Computed values

compound  symmetry  case  method  lattice strain perpendicular to the (0001) planes [%]
H2CoO2  P-3m1  -1.6% biaxial strain in the (0001) plane  r2SCAN+rVV10  1.447